Calculated properties

1. reaction Ru(C6H6)* + O* → Ru(cyclo[CCHCHCHCHCH])* + OH* on Ru(10-15): rev-vdW-DF2 C-H distance in the transition state (breaking bond) 1.46 Å, H-O distance in the transition state (forming bond) 1.16 Å, magnitude of the transition state's imaginary frequency (rigid slab) 1198 cm-1, net Bader charge on the adsorbate in the transition state -0.64 e, zero-point correction to the forward barrier -0.12 eV